First-principles data

Formula  Symmetry  System  Theory  Result
AlYZn  P6_3/mmc  V_Zn^{×}, Zn-rich  r²SCAN  formation energy without structural relaxation 2.13 eV
As2Ba(011) slab  Pc  As termination above Ba and, on the other side, As termination above As  r2SCAN+rVV10  γ_avg 0.65 J m⁻²; mean direction-averaged surface stress (tensile positive) 0.5 N/m